Calculations on trigonal InSnSb (No. 156) with HSEsol+SOC (remark: without LO-TO splitting) yield a highest phonon wavenumber at q = 0 (without LO–TO splitting) of 129 cm-1.
Calculations on orthorhombic Rb2ZnO2 (No. 72) with SevenNet-0 (machine-learned potential) (remark: without LO-TO splitting) yield a highest phonon wavenumber at q = 0 (without LO–TO splitting) of 439 cm-1.
Calculations on cubic TaPt3 (No. 221) with EAM (force field) (remark: without LO-TO splitting) yield a highest phonon wavenumber at q = 0 (without LO–TO splitting) of 157 cm-1.
With PET-OMat-S (machine-learned potential), we obtain for tetragonal Ga2AlPSb2 (No. 119) (remark: without LO-TO splitting) a highest phonon wavenumber at q = 0 (without LO–TO splitting) of 253 cm-1.
With DFT-PBEsol, we obtain for monoclinic Ag2ZnGeS4 (No. 7) (remark: without LO-TO splitting) a highest phonon wavenumber at q = 0 (without LO–TO splitting) of 376 cm-1.
Calculations on tetragonal MgLaGe2 (No. 123) (with the lattice vectors of MgLaSn2) with DFT-PBEsol (remark: without LO-TO splitting) yield a highest phonon wavenumber at q = 0 (without LO–TO splitting) of 179 cm-1.
With DFT-HSE06, we obtain for tetragonal ZrAuGe2 (No. 129) (with the lattice vectors of ZrCuGe2) (remark: without LO-TO splitting) a highest phonon wavenumber at q = 0 (without LO–TO splitting) of 260 cm-1.
With PET-OMat-S (machine-learned potential), we obtain for orthorhombic NbTaW2Si2 (No. 42) (with the lattice vectors of HfTaW2Si2) (remark: without LO-TO splitting) a highest phonon wavenumber at q = 0 (without LO–TO splitting) of 442 cm-1.